formula	case	method	remark	result
boron replacing one host atom in the outermost plane of the rhodium (110) surface	B shifts off the site during geometry optimization	r²SCAN+rVV10 on rescaled rev-vdW-DF2 geometries	the same calculation in rev-vdW-DF2 missed its lab check on pure metals	substitution energy (B taken from gaseous BH3 minus 3/2 H2, Rh returned to solid Rh) -1.48 eV; segregation energy (from the like site 5.2 Å deep, negative if this site is favored) -1.40 eV
one fluorine atom incorporated substitutionally on the silicon sublattice of tetragonal MoSi2 at 2.3 Å below the Mo/Si-terminated (110) surface	-	BEEF-vdW on rescaled rev-vdW-DF2 geometries	the same calculation in rev-vdW-DF2 missed its lab check on pure metals	substitution energy (F taken from gaseous HF minus ½ H2, Si returned to solid Si) 3.52 eV; segregation energy (from the like site 4.5 Å deep, negative if this site is favored) 0.04 eV
N in place of one Si atom 5.1 Å below the Si-terminated C49-TiSi2(021) surface	axes a < c < b, N relaxes off the site	BEEF-vdW on rescaled rev-vdW-DF2 geometries	the same calculation in rev-vdW-DF2 missed its lab check on pure metals; the real surface would probably be partly covered by its own adatoms	substitution energy (N taken from gaseous NH3 minus 3/2 H2, Si returned to solid Si) 3.03 eV
single fluorine solute atom on a substitutional site 4.6 Å below the (100) surface of molybdenum	F shifts off the site during geometry optimization	RPBE on rescaled rev-vdW-DF2 geometries	the same calculation in rev-vdW-DF2 missed its lab check on pure metals	substitution energy (F taken from gaseous HF minus ½ H2, Mo returned to solid Mo) 4.42 eV
Ga in place of one Si atom 0.3 Å below the Ni/Si-terminated NiSi(111) surface	axes b < a < c	RPBE on rescaled rev-vdW-DF2 geometries	the same calculation in rev-vdW-DF2 missed its lab check on pure metals	substitution energy (Ga taken from gaseous GaH3 minus 3/2 H2, Si returned to solid Si) -1.34 eV; segregation energy (from the like site 4.9 Å deep, negative if this site is favored) -0.44 eV
single silver solute atom on a substitutional site 2.1 Å below the (0001) surface of ruthenium	-	BEEF-vdW on rescaled rev-vdW-DF2 geometries	the same calculation in rev-vdW-DF2 missed its lab check on pure metals	substitution energy (Ag taken from solid Ag, Ru returned to solid Ru) 2.01 eV; segregation energy (from the like site 4.2 Å deep, negative if this site is favored) 0.24 eV